Relaxed structures from a DFT study of these cases:
- bis(N,N'-diisopropylacetamidinato)manganese adsorbed on bare TiN(100)
- the reaction Mn(iPr-amd)2 → Mn(iPr-amd)* + iPr-amd* (Mn(iPr-amd)2 = bis(N,N'-diisopropylacetamidinato)manganese) on bare TiN(100)

They can include metastable forms and reference structures, such as a clean host or a free molecule. Learned potentials proposed many of the starting structures, and made any amorphous part.

A slab (C16H34MnN84Ti80, net moment 3.9 μB), relaxed in r2SCAN+rVV10 with the first 80 atoms held:
215
Lattice="13.3585 0 0 0 13.3585 0 0 0 30" pbc="T T F"
N 0 0 6
N 6.679 0 6
Ti 4.676 0.668 6
Ti 11.355 0.668 6
N 2.672 1.336 6
N 9.351 1.336 6
Ti 0.668 2.004 6
Ti 7.347 2.004 6
N 5.343 2.672 6
N 12.023 2.672 6
Ti 3.34 3.34 6
Ti 10.019 3.34 6
N 1.336 4.008 6
N 8.015 4.008 6
Ti 6.011 4.676 6
Ti 12.691 4.676 6
N 4.008 5.343 6
N 10.687 5.343 6
Ti 2.004 6.011 6
Ti 8.683 6.011 6
N 0 6.679 6
N 6.679 6.679 6
Ti 4.676 7.347 6
Ti 11.355 7.347 6
N 2.672 8.015 6
N 9.351 8.015 6
Ti 0.668 8.683 6
Ti 7.347 8.683 6
N 5.343 9.351 6
N 12.023 9.351 6
Ti 3.34 10.019 6
Ti 10.019 10.019 6
N 1.336 10.687 6
N 8.015 10.687 6
Ti 6.011 11.355 6
Ti 12.691 11.355 6
N 4.008 12.023 6
N 10.687 12.023 6
Ti 2.004 12.691 6
Ti 8.683 12.691 6
Ti 0 0 8.112
Ti 6.679 0 8.112
N 4.676 0.668 8.112
N 11.355 0.668 8.112
Ti 2.672 1.336 8.112
Ti 9.351 1.336 8.112
N 0.668 2.004 8.112
N 7.347 2.004 8.112
Ti 5.343 2.672 8.112
Ti 12.023 2.672 8.112
N 3.34 3.34 8.112
N 10.019 3.34 8.112
Ti 1.336 4.008 8.112
Ti 8.015 4.008 8.112
N 6.011 4.676 8.112
N 12.691 4.676 8.112
Ti 4.008 5.343 8.112
Ti 10.687 5.343 8.112
N 2.004 6.011 8.112
N 8.683 6.011 8.112
Ti 0 6.679 8.112
Ti 6.679 6.679 8.112
N 4.676 7.347 8.112
N 11.355 7.347 8.112
Ti 2.672 8.015 8.112
Ti 9.351 8.015 8.112
N 0.668 8.683 8.112
N 7.347 8.683 8.112
Ti 5.343 9.351 8.112
Ti 12.023 9.351 8.112
N 3.34 10.019 8.112
N 10.019 10.019 8.112
Ti 1.336 10.687 8.112
Ti 8.015 10.687 8.112
N 6.011 11.355 8.112
N 12.691 11.355 8.112
Ti 4.008 12.023 8.112
Ti 10.687 12.023 8.112
N 2.004 12.691 8.112
N 8.683 12.691 8.112
N 6.675 0.001 10.24
Ti 4.651 0.678 10.238
Ti 11.38 0.661 10.23
N 9.355 1.335 10.241
Ti 0.684 1.979 10.237
Ti 7.338 2.005 10.231
N 5.339 2.67 10.238
N 12.027 2.672 10.239
Ti 3.334 3.315 10.239
Ti 10.012 3.341 10.227
N 1.336 4.003 10.237
N 8.012 4.007 10.24
Ti 6.009 4.669 10.231
Ti 12.69 4.677 10.222
N 4.006 5.338 10.238
N 10.685 5.341 10.237
Ti 2.007 6.015 10.22
Ti 8.682 6.01 10.227
N 0 6.678 10.232
N 6.679 6.678 10.239
Ti 11.353 7.343 10.227
Ti 4.678 7.351 10.225
N 2.672 8.017 10.236
N 9.351 8.015 10.239
Ti 0.665 8.679 10.226
Ti 7.349 8.685 10.224
N 5.345 9.353 10.237
N 12.025 9.356 10.24
Ti 3.34 10.019 10.222
Ti 10.021 10.02 10.228
N 1.337 10.692 10.235
N 8.019 10.688 10.238
Ti 6.019 11.354 10.224
Ti 12.699 11.378 10.229
N 4.004 12.025 10.236
N 10.691 12.024 10.237
Ti 1.987 12.722 10.228
Ti 8.689 12.691 10.227
N 0 0.003 10.259
N 2.67 1.336 10.27
Ti 9.349 1.337 12.233
Ti 5.334 2.664 12.247
Ti 12.021 2.677 12.229
Ti 1.337 4.016 12.231
Ti 8.013 4.007 12.238
Ti 10.687 5.345 12.236
Ti 4.01 5.353 12.228
Ti 0.001 6.679 12.229
Ti 6.68 6.68 12.235
Ti 2.672 8.019 12.231
Ti 9.35 8.015 12.236
Ti 5.346 9.35 12.234
Ti 12.024 9.343 12.231
Ti 1.338 10.686 12.226
Ti 8.017 10.687 12.236
Ti 4.018 12.016 12.222
Ti 10.693 12.023 12.236
Ti 6.686 13.355 12.233
N 2.013 12.667 12.314
Ti 0.011 0.033 12.422
N 4.679 0.66 12.371
N 11.35 0.675 12.371
Ti 2.635 1.311 12.428
N 0.658 2.03 12.357
N 7.346 2.001 12.395
N 10.017 3.34 12.393
N 3.327 3.351 12.369
N 6.008 4.676 12.392
N 12.688 4.682 12.365
N 2.007 6.017 12.369
N 8.681 6.011 12.392
N 4.676 7.348 12.392
N 11.355 7.347 12.395
N 0.669 8.682 12.395
N 7.349 8.683 12.391
N 3.344 10.018 12.382
N 10.023 10.019 12.392
N 12.696 11.342 12.358
N 6.015 11.354 12.394
N 8.686 12.692 12.392
H 4.204 2.721 14.341
H 11.894 12.176 14.439
N 0.218 0.057 14.595
H 1.022 4.495 14.647
N 2.431 0.895 14.711
H 1.501 11.09 14.706
H 4.409 0.143 14.848
H 11.263 1.209 14.93
H 11.823 4.014 14.94
H 3.116 11.726 15.035
H 0.639 6.178 15.067
C 1.536 13.2 15.103
C 12.4 12.75 15.231
C 4.41 2.234 15.298
C 2.064 11.801 15.325
C 3.759 0.855 15.384
H 5.488 2.168 15.467
C 0.919 5.203 15.477
H 11.547 5.673 15.499
C 11.413 0.459 15.708
C 11.837 4.667 15.817
H 10.443 0.007 15.943
H 1.896 5.291 15.954
H 13.115 10.827 15.998
Mn 0.947 1.507 16.051
H 3.986 2.9 16.058
C 13.235 4.657 16.44
H 1.98 11.436 16.35
C 12.652 11.747 16.354
H 11.092 4.295 16.523
H 11.782 0.957 16.612
N 0.264 3.313 16.807
H 11.693 11.482 16.803
C 3.752 0.474 16.866
H 13.279 12.179 17.135
H 3.433 12.814 17.067
H 4.764 0.592 17.264
H 13.221 5.311 17.322
H 3.099 1.15 17.429
C 0.136 2.834 18.043
N 0.525 1.567 18.159
H 1.345 12.418 18.631
H 12.015 4.129 18.897
H 12.129 12.939 18.912
C 12.97 3.681 19.173
H 2.488 0.141 19.427
C 0.442 0.86 19.428
H 0.303 4.5 19.382
C 1.475 13.1 19.474
H 11.649 1.11 19.644
C 12.393 0.311 19.678
H 12.83 3.112 20.086
H 0.688 1.545 20.251
H 1.373 12.524 20.396
H 12.331 13.182 20.654

A slab (C16H34MnN84Ti80, net moment 5 μB), relaxed in r2SCAN+rVV10 with the first 80 atoms held:
215
Lattice="13.3585 0 0 0 13.3585 0 0 0 30" pbc="T T F"
N 0 0 6
N 6.679 0 6
Ti 4.676 0.668 6
Ti 11.355 0.668 6
N 2.672 1.336 6
N 9.351 1.336 6
Ti 0.668 2.004 6
Ti 7.347 2.004 6
N 5.343 2.672 6
N 12.023 2.672 6
Ti 3.34 3.34 6
Ti 10.019 3.34 6
N 1.336 4.008 6
N 8.015 4.008 6
Ti 6.011 4.676 6
Ti 12.691 4.676 6
N 4.008 5.343 6
N 10.687 5.343 6
Ti 2.004 6.011 6
Ti 8.683 6.011 6
N 0 6.679 6
N 6.679 6.679 6
Ti 4.676 7.347 6
Ti 11.355 7.347 6
N 2.672 8.015 6
N 9.351 8.015 6
Ti 0.668 8.683 6
Ti 7.347 8.683 6
N 5.343 9.351 6
N 12.023 9.351 6
Ti 3.34 10.019 6
Ti 10.019 10.019 6
N 1.336 10.687 6
N 8.015 10.687 6
Ti 6.011 11.355 6
Ti 12.691 11.355 6
N 4.008 12.023 6
N 10.687 12.023 6
Ti 2.004 12.691 6
Ti 8.683 12.691 6
Ti 0 0 8.112
Ti 6.679 0 8.112
N 4.676 0.668 8.112
N 11.355 0.668 8.112
Ti 2.672 1.336 8.112
Ti 9.351 1.336 8.112
N 0.668 2.004 8.112
N 7.347 2.004 8.112
Ti 5.343 2.672 8.112
Ti 12.023 2.672 8.112
N 3.34 3.34 8.112
N 10.019 3.34 8.112
Ti 1.336 4.008 8.112
Ti 8.015 4.008 8.112
N 6.011 4.676 8.112
N 12.691 4.676 8.112
Ti 4.008 5.343 8.112
Ti 10.687 5.343 8.112
N 2.004 6.011 8.112
N 8.683 6.011 8.112
Ti 0 6.679 8.112
Ti 6.679 6.679 8.112
N 4.676 7.347 8.112
N 11.355 7.347 8.112
Ti 2.672 8.015 8.112
Ti 9.351 8.015 8.112
N 0.668 8.683 8.112
N 7.347 8.683 8.112
Ti 5.343 9.351 8.112
Ti 12.023 9.351 8.112
N 3.34 10.019 8.112
N 10.019 10.019 8.112
Ti 1.336 10.687 8.112
Ti 8.015 10.687 8.112
N 6.011 11.355 8.112
N 12.691 11.355 8.112
Ti 4.008 12.023 8.112
Ti 10.687 12.023 8.112
N 2.004 12.691 8.112
N 8.683 12.691 8.112
N -0.001 -0.001 10.239
N 6.679 0 10.239
Ti 4.675 0.668 10.225
Ti 11.355 0.668 10.225
N 2.671 1.336 10.24
N 9.351 1.336 10.238
Ti 0.668 2.005 10.225
Ti 7.35 2.006 10.224
N 5.343 2.671 10.238
N 12.023 2.672 10.239
Ti 3.339 3.344 10.229
Ti 10.02 3.338 10.224
N 1.335 4.008 10.237
N 8.015 4.009 10.24
Ti 6.007 4.677 10.231
Ti 12.691 4.678 10.227
N 4.008 5.344 10.231
N 10.688 5.345 10.24
Ti 2.01 6.011 10.233
Ti 8.686 6.011 10.225
N 0.003 6.679 10.24
N 6.681 6.679 10.238
Ti 4.675 7.346 10.232
Ti 11.359 7.354 10.231
N 2.67 8.015 10.248
N 9.35 8.015 10.241
Ti 0.662 8.683 10.238
Ti 7.341 8.686 10.229
N 5.343 9.35 10.235
N 12.023 9.35 10.235
Ti 3.345 10.015 10.232
Ti 10.025 10.015 10.23
N 1.338 10.684 10.24
N 8.016 10.687 10.24
Ti 12.688 11.348 10.227
Ti 6.008 11.353 10.225
N 4.006 12.023 10.238
N 10.685 12.023 10.236
Ti 2.002 12.689 10.224
Ti 8.681 12.692 10.225
Ti 0 0 12.235
Ti 6.68 0 12.235
Ti 2.669 1.334 12.236
Ti 9.35 1.337 12.235
Ti 5.346 2.667 12.232
Ti 12.022 2.67 12.235
Ti 1.329 4.007 12.235
Ti 8.017 4.008 12.236
Ti 4.008 5.337 12.24
Ti 10.688 5.344 12.236
Ti 0.002 6.678 12.241
Ti 6.684 6.682 12.232
Ti 9.35 8.014 12.237
Ti 5.344 9.356 12.246
Ti 1.337 10.688 12.235
Ti 8.014 10.688 12.234
Ti 4.007 12.027 12.233
Ti 10.685 12.028 12.228
Ti 2.677 8.011 12.256
Ti 12.022 9.354 12.254
N 4.675 0.668 12.391
N 11.354 0.667 12.393
N 0.666 2.003 12.393
N 7.347 2.003 12.391
N 3.339 3.333 12.383
N 10.019 3.34 12.393
N 6.016 4.673 12.39
N 12.69 4.673 12.38
N 2.004 6.008 12.384
N 8.684 6.012 12.392
N 4.677 7.346 12.373
N 11.353 7.345 12.393
N 0.673 8.683 12.394
N 7.35 8.683 12.394
N 3.337 10.022 12.382
N 10.013 10.023 12.384
N 6.012 11.359 12.387
N 12.69 11.359 12.37
N 2.003 12.691 12.392
N 8.683 12.692 12.391
H 4.601 9.644 14.55
H 4.763 5.446 14.608
H 12.73 9.192 14.583
H 3.306 4.412 14.711
H 11.163 10.066 14.742
H 1.21 4.627 14.783
H 5.459 7.294 14.84
H 12.707 6.285 14.947
H 0.588 11.481 15.069
C 3.908 5.16 15.23
H 6.272 9.558 15.199
C 11.945 9.523 15.28
H 12.373 12.268 15.266
C 5.223 9.329 15.399
H 12.218 4.689 15.539
C 3.09 6.348 15.633
C 12.881 5.537 15.727
C 5.021 7.849 15.684
H 11.506 8.623 15.715
C 0.981 5.104 15.758
N 3.597 7.581 15.753
C 13.147 11.695 15.786
N 1.795 6.286 15.925
H 4.336 4.669 16.109
H 4.891 9.934 16.249
C 12.596 10.388 16.356
Mn 1.811 8.272 16.595
H 0.213 12.312 16.58
H 0.564 3.195 16.7
H 12.613 5.993 16.685
H 2.24 3.723 16.881
C 1.205 4.065 16.856
H 6.825 7.658 16.874
C 5.756 7.445 16.961
N 0.294 9.622 16.978
H 11.821 10.639 17.092
H 5.639 6.38 17.17
H 0.968 4.503 17.829
H 5.36 8.002 17.812
C 0.48 9.546 18.296
N 1.509 8.775 18.63
H 12.86 11.317 19.011
H 11.951 9.835 19.272
C 12.956 10.264 19.279
H 3.411 7.083 19.361
H 3.944 8.731 19.715
H 0.976 6.423 19.839
C 3.274 7.932 20.037
C 1.826 8.399 19.991
H 13.345 10.196 20.292
C 0.889 7.297 20.49
H 13.207 7.626 20.473
H 1.733 9.265 20.664
H 3.558 7.622 21.044
H 1.137 6.995 21.511

A slab (C16H34MnN84Ti80, net moment 2.8 μB), relaxed in r2SCAN+rVV10 with the first 80 atoms held:
215
Lattice="13.3585 0 0 0 13.3585 0 0 0 30" pbc="T T F"
N 0 0 6
N 6.679 0 6
Ti 4.676 0.668 6
Ti 11.355 0.668 6
N 2.672 1.336 6
N 9.351 1.336 6
Ti 0.668 2.004 6
Ti 7.347 2.004 6
N 5.343 2.672 6
N 12.023 2.672 6
Ti 3.34 3.34 6
Ti 10.019 3.34 6
N 1.336 4.008 6
N 8.015 4.008 6
Ti 6.011 4.676 6
Ti 12.691 4.676 6
N 4.008 5.343 6
N 10.687 5.343 6
Ti 2.004 6.011 6
Ti 8.683 6.011 6
N 0 6.679 6
N 6.679 6.679 6
Ti 4.676 7.347 6
Ti 11.355 7.347 6
N 2.672 8.015 6
N 9.351 8.015 6
Ti 0.668 8.683 6
Ti 7.347 8.683 6
N 5.343 9.351 6
N 12.023 9.351 6
Ti 3.34 10.019 6
Ti 10.019 10.019 6
N 1.336 10.687 6
N 8.015 10.687 6
Ti 6.011 11.355 6
Ti 12.691 11.355 6
N 4.008 12.023 6
N 10.687 12.023 6
Ti 2.004 12.691 6
Ti 8.683 12.691 6
Ti 0 0 8.112
Ti 6.679 0 8.112
N 4.676 0.668 8.112
N 11.355 0.668 8.112
Ti 2.672 1.336 8.112
Ti 9.351 1.336 8.112
N 0.668 2.004 8.112
N 7.347 2.004 8.112
Ti 5.343 2.672 8.112
Ti 12.023 2.672 8.112
N 3.34 3.34 8.112
N 10.019 3.34 8.112
Ti 1.336 4.008 8.112
Ti 8.015 4.008 8.112
N 6.011 4.676 8.112
N 12.691 4.676 8.112
Ti 4.008 5.343 8.112
Ti 10.687 5.343 8.112
N 2.004 6.011 8.112
N 8.683 6.011 8.112
Ti 0 6.679 8.112
Ti 6.679 6.679 8.112
N 4.676 7.347 8.112
N 11.355 7.347 8.112
Ti 2.672 8.015 8.112
Ti 9.351 8.015 8.112
N 0.668 8.683 8.112
N 7.347 8.683 8.112
Ti 5.343 9.351 8.112
Ti 12.023 9.351 8.112
N 3.34 10.019 8.112
N 10.019 10.019 8.112
Ti 1.336 10.687 8.112
Ti 8.015 10.687 8.112
N 6.011 11.355 8.112
N 12.691 11.355 8.112
Ti 4.008 12.023 8.112
Ti 10.687 12.023 8.112
N 2.004 12.691 8.112
N 8.683 12.691 8.112
Ti 4.676 0.658 10.225
Ti 11.361 0.673 10.225
N 2.67 1.331 10.249
N 9.349 1.333 10.236
Ti 7.347 2.003 10.224
N 5.344 2.671 10.237
N 12.022 2.67 10.248
Ti 3.335 3.341 10.225
Ti 10.014 3.338 10.22
N 1.335 4.009 10.249
N 8.014 4.009 10.237
Ti 6.014 4.679 10.224
Ti 12.691 4.663 10.224
N 4.011 5.346 10.236
N 10.688 5.351 10.239
Ti 2.007 6.014 10.218
Ti 8.682 6.015 10.226
N 0.001 6.684 10.239
N 6.683 6.681 10.237
Ti 4.684 7.348 10.225
Ti 11.361 7.375 10.225
N 2.669 8.017 10.237
N 9.354 8.017 10.235
Ti 0.655 8.714 10.222
Ti 7.353 8.684 10.228
N 5.339 9.352 10.237
Ti 3.317 10.026 10.234
Ti 10.041 10.01 10.226
N 8.019 10.686 10.239
Ti 12.708 11.322 10.221
Ti 6.002 11.354 10.23
N 4.003 12.018 10.232
N 10.69 12.022 10.239
Ti 1.995 12.671 10.235
Ti 8.673 12.69 10.224
N 6.677 13.357 10.237
Ti 0.67 2.007 10.292
N 12.024 9.352 10.255
N 1.337 10.685 10.262
N 0 13.354 10.255
Ti 6.673 0 12.236
Ti 9.339 1.329 12.232
Ti 5.354 2.679 12.233
Ti 8.017 4.008 12.234
Ti 4.021 5.344 12.233
Ti 10.684 5.35 12.229
Ti 6.683 6.678 12.236
Ti 13.347 6.681 12.227
Ti 2.674 8.006 12.229
Ti 9.357 8.02 12.229
Ti 5.352 9.345 12.227
Ti 8.01 10.692 12.231
Ti 3.991 12.009 12.247
Ti 10.674 12.024 12.227
Ti 2.725 1.325 12.256
Ti 11.969 2.691 12.262
Ti 1.35 4.066 12.271
N 0.682 8.656 12.324
N 12.683 11.374 12.343
N 2.003 12.674 12.344
Ti 13.35 13.303 12.271
N 4.676 0.667 12.392
N 11.338 0.664 12.365
N 0.669 2.006 12.37
N 7.345 2.003 12.391
N 3.354 3.347 12.363
N 10.012 3.343 12.395
N 6.015 4.678 12.392
N 12.678 4.697 12.372
N 2.008 6.015 12.395
N 8.685 6.016 12.392
N 4.683 7.349 12.392
N 11.358 7.34 12.368
N 7.351 8.685 12.392
Ti 12.07 9.376 12.406
N 3.343 10.003 12.36
N 10.011 10.029 12.36
Ti 1.324 10.655 12.44
N 6.013 11.348 12.392
N 8.68 12.688 12.394
Mn 0.698 2.013 14.267
H 10.494 8.605 14.366
H 3.951 11.419 14.403
N 12.293 9.515 14.537
N 1.084 10.463 14.619
H 4.097 2.543 14.738
H 2.68 12.663 14.747
H 3.47 9.055 14.775
H 11.072 0.381 14.882
H 2.834 4.764 14.907
H 10.657 2.891 15.137
C 3.204 11.785 15.124
C 11.096 8.966 15.207
C 13.33 10 15.222
H 9.999 10.818 15.167
H 11.926 6.99 15.418
C 2.239 10.669 15.522
C 3.004 9.356 15.718
C 4.161 2.52 15.831
C 10.18 9.999 15.868
C 11.144 0.3 15.971
N 12.999 1.856 16.009
N 1.74 2.538 15.952
C 2.916 4.694 15.997
C 11.343 7.692 16.021
H 2.341 8.549 16.04
H 3.785 12.082 16
H 4.199 1.475 16.142
H 5.083 3.018 16.139
H 9.216 9.535 16.096
C 10.731 2.766 16.222
H 11.819 12.831 16.199
H 3.826 5.211 16.313
H 10.385 7.218 16.251
H 10.154 0.069 16.373
C 2.936 3.221 16.408
H 2.053 5.215 16.419
C 11.677 1.609 16.545
H 3.798 9.471 16.462
H 1.874 10.986 16.498
H 9.728 2.581 16.615
H 11.101 3.706 16.64
C 0.632 2.432 16.684
C 13.251 10.061 16.74
H 10.567 10.433 16.79
H 11.871 7.848 16.961
H 12.29 9.745 17.107
H 0.054 11.087 17.079
H 0.651 9.435 17.213
H 3.001 3.163 17.503
H 11.732 1.496 17.637
C 0.527 2.916 18.105
H 1.035 3.873 18.223
H 12.85 3.034 18.413
H 1.007 2.206 18.783

A slab (C16H34MnN84Ti80, net moment 2.8 μB), relaxed in r2SCAN+rVV10 with the first 80 atoms held:
215
Lattice="13.3585 0 0 0 13.3585 0 0 0 30" pbc="T T F"
N 0 0 6
N 6.679 0 6
Ti 4.676 0.668 6
Ti 11.355 0.668 6
N 2.672 1.336 6
N 9.351 1.336 6
Ti 0.668 2.004 6
Ti 7.347 2.004 6
N 5.343 2.672 6
N 12.023 2.672 6
Ti 3.34 3.34 6
Ti 10.019 3.34 6
N 1.336 4.008 6
N 8.015 4.008 6
Ti 6.011 4.676 6
Ti 12.691 4.676 6
N 4.008 5.343 6
N 10.687 5.343 6
Ti 2.004 6.011 6
Ti 8.683 6.011 6
N 0 6.679 6
N 6.679 6.679 6
Ti 4.676 7.347 6
Ti 11.355 7.347 6
N 2.672 8.015 6
N 9.351 8.015 6
Ti 0.668 8.683 6
Ti 7.347 8.683 6
N 5.343 9.351 6
N 12.023 9.351 6
Ti 3.34 10.019 6
Ti 10.019 10.019 6
N 1.336 10.687 6
N 8.015 10.687 6
Ti 6.011 11.355 6
Ti 12.691 11.355 6
N 4.008 12.023 6
N 10.687 12.023 6
Ti 2.004 12.691 6
Ti 8.683 12.691 6
Ti 0 0 8.112
Ti 6.679 0 8.112
N 4.676 0.668 8.112
N 11.355 0.668 8.112
Ti 2.672 1.336 8.112
Ti 9.351 1.336 8.112
N 0.668 2.004 8.112
N 7.347 2.004 8.112
Ti 5.343 2.672 8.112
Ti 12.023 2.672 8.112
N 3.34 3.34 8.112
N 10.019 3.34 8.112
Ti 1.336 4.008 8.112
Ti 8.015 4.008 8.112
N 6.011 4.676 8.112
N 12.691 4.676 8.112
Ti 4.008 5.343 8.112
Ti 10.687 5.343 8.112
N 2.004 6.011 8.112
N 8.683 6.011 8.112
Ti 0 6.679 8.112
Ti 6.679 6.679 8.112
N 4.676 7.347 8.112
N 11.355 7.347 8.112
Ti 2.672 8.015 8.112
Ti 9.351 8.015 8.112
N 0.668 8.683 8.112
N 7.347 8.683 8.112
Ti 5.343 9.351 8.112
Ti 12.023 9.351 8.112
N 3.34 10.019 8.112
N 10.019 10.019 8.112
Ti 1.336 10.687 8.112
Ti 8.015 10.687 8.112
N 6.011 11.355 8.112
N 12.691 11.355 8.112
Ti 4.008 12.023 8.112
Ti 10.687 12.023 8.112
N 2.004 12.691 8.112
N 8.683 12.691 8.112
Ti 4.676 0.659 10.225
Ti 11.361 0.673 10.225
N 2.67 1.331 10.249
N 9.349 1.333 10.236
Ti 7.347 2.003 10.224
N 5.344 2.671 10.237
N 12.022 2.67 10.248
Ti 3.335 3.342 10.225
Ti 10.013 3.338 10.22
N 1.335 4.009 10.25
N 8.013 4.009 10.237
Ti 6.014 4.68 10.224
Ti 12.692 4.664 10.224
N 4.011 5.346 10.236
N 10.688 5.351 10.239
Ti 2.007 6.014 10.218
Ti 8.682 6.015 10.225
N 0.001 6.684 10.239
N 6.683 6.681 10.237
Ti 4.684 7.348 10.225
Ti 11.361 7.375 10.225
N 2.669 8.017 10.237
N 9.354 8.017 10.234
Ti 0.656 8.713 10.222
Ti 7.353 8.684 10.228
N 5.339 9.352 10.236
Ti 3.317 10.026 10.234
Ti 10.041 10.01 10.226
N 8.019 10.686 10.239
Ti 12.708 11.322 10.221
Ti 6.002 11.354 10.23
N 4.003 12.019 10.232
N 10.69 12.022 10.239
Ti 1.995 12.671 10.234
Ti 8.673 12.69 10.224
N 6.677 13.357 10.237
Ti 0.671 2.007 10.292
N 12.024 9.352 10.255
N 1.337 10.685 10.261
N 0 13.354 10.255
Ti 6.673 -0.001 12.236
Ti 9.339 1.329 12.232
Ti 5.355 2.679 12.234
Ti 8.018 4.008 12.234
Ti 4.021 5.345 12.233
Ti 10.685 5.35 12.229
Ti 6.683 6.678 12.236
Ti 13.347 6.682 12.227
Ti 2.674 8.006 12.228
Ti 9.357 8.02 12.229
Ti 5.352 9.345 12.227
Ti 8.01 10.692 12.231
Ti 3.99 12.009 12.247
Ti 10.674 12.024 12.226
Ti 2.725 1.327 12.255
Ti 11.97 2.691 12.259
Ti 1.349 4.067 12.273
N 0.682 8.657 12.324
N 12.683 11.374 12.342
N 2.003 12.675 12.343
Ti 13.35 13.303 12.271
N 4.676 0.667 12.392
N 11.339 0.663 12.365
N 0.667 2.005 12.371
N 7.346 2.003 12.391
N 3.354 3.347 12.363
N 10.013 3.343 12.395
N 6.015 4.678 12.392
N 12.678 4.697 12.372
N 2.007 6.015 12.394
N 8.685 6.016 12.392
N 4.683 7.349 12.392
N 11.358 7.341 12.369
N 7.352 8.685 12.392
Ti 12.071 9.376 12.406
N 3.343 10.002 12.36
N 10.011 10.029 12.359
Ti 1.325 10.656 12.44
N 6.013 11.348 12.391
N 8.68 12.688 12.393
Mn 0.714 2.012 14.27
H 10.49 8.619 14.369
H 3.951 11.409 14.394
N 12.293 9.521 14.538
N 1.085 10.469 14.617
H 4.12 2.438 14.763
H 3.459 9.05 14.781
H 2.697 12.668 14.751
H 11.043 0.466 14.874
H 2.916 4.684 14.855
H 10.684 2.993 15.122
C 3.212 11.781 15.12
C 11.094 8.979 15.209
C 13.329 10.01 15.221
H 10.015 10.843 15.17
H 11.904 6.995 15.416
C 2.239 10.674 15.521
C 2.996 9.358 15.724
C 4.178 2.454 15.857
C 2.966 4.65 15.949
C 10.181 10.017 15.867
C 11.097 0.392 15.965
N 12.996 1.895 16.009
N 1.758 2.51 15.957
C 11.338 7.706 16.025
H 2.329 8.557 16.049
H 3.802 12.067 15.994
H 9.211 9.561 16.081
H 4.201 1.419 16.203
H 5.106 2.95 16.152
C 10.753 2.87 16.209
H 11.742 12.903 16.206
H 2.096 5.191 16.329
H 3.871 5.168 16.276
H 10.378 7.243 16.271
H 10.096 0.194 16.355
C 2.959 3.189 16.403
C 11.663 1.686 16.538
H 3.792 9.471 16.466
H 1.875 10.999 16.495
H 9.744 2.714 16.6
H 11.151 3.799 16.625
C 0.641 2.448 16.682
C 13.247 10.084 16.738
H 10.561 10.441 16.797
H 11.882 7.86 16.956
H 12.288 9.761 17.107
H 0.039 11.114 17.068
H 0.651 9.47 17.218
H 3.013 3.165 17.5
H 11.709 1.575 17.63
C 0.551 2.972 18.089
H 0.918 3.998 18.133
H 12.89 2.955 18.465
H 1.177 2.375 18.757
